| crystal | case | method | remark | relative energy (same capacitor with a polar film = 0) [meV per formula unit] |
|---|---|---|---|---|
| shorted capacitor of tetragonal (P42/nmc) HfO2 (100) between O-ended IrO2(100) electrodes | 8 cation planes thick, clamped to the polar phase's lattice, pseudocubic indices, fourfold axis in the plane along the polar phase's long axis, rutile IrO2 strained to fit the film, abrupt single-domain model | RPBE on r²SCAN+rVV10 geometries | not checked against measurements; the electrode is strained by up to 5.1%; the film didn't stay uniform, so its phase and any polarization are only the starting ones; an electrode reconstructed; the reference film became distorted at an interface | 3 |